* grain-boundary Ta in fcc Ir, S11 (113)[1-10] symmetric tilt boundary, substituting on the most open Ir site, one solute atom per 0.86 nm²: r2SCAN meta-GGA (remark: this method missed its lab check) segregation energy from a substitutional site in bulk Ir (negative if bound) -0.07 eV
* P at the Ir/TaN coincidence phase boundary, (111) plane of Ir against the Ta-terminated (0001) plane of WC-type TaN, one solute atom per 1.02 nm², matched at 16:13 surface cells, rotated by 13.9°, TaN strained by 2.7% and 2.7%: RPBE (remark: not checked against measurements; an idealized interface, with no sites tried inside the TaN) segregation energy from a substitutional site in bulk Ir (negative if bound) (most stable site) -1.09 eV
* S at the coincidence-lattice interface between Ir(111) and Si-terminated 3C-SiC(111), most stable interstitial site, one solute atom per 0.77 nm², matched at 4:3 surface cells, rotated by 30°, SiC strained by 1.9% and 1.9%: r2SCAN meta-GGA (remark: not checked against measurements; an idealized interface, with no sites tried inside the SiC) segregation energy from a substitutional site in bulk Ir (negative if bound) 0.29 eV
* F at the coincidence-site interface formed by joining Ir(111) to Ti(0001), one solute atom per 1.02 nm², matched at 16:13 surface cells, rotated by 13.9°, Ti strained by 2.7% and 2.7%: DFT (PBEsol) (remark: not checked against measurements; an idealized interface, with no sites tried inside the Ti; the interface's composition is only metastable; a lower structure may exist; a lower, rearranged form isn't counted) segregation energy from a substitutional site in bulk Ir (negative if bound) (most stable site) -5.64 eV
* tungsten at the coincidence-lattice interface of iridium (111) with the titanium-terminated (111) face of TiN, substituting on the most compressed Ir site, one solute atom per 1.02 nm², matched at 16:13 surface cells, rotated by 13.9°, TiN strained by 0.8% and 0.8%: r2SCAN meta-GGA (remark: not checked against measurements; an idealized interface, with no sites tried inside the TiN) segregation energy from a substitutional site in bulk Ir (negative if bound) 0.31 eV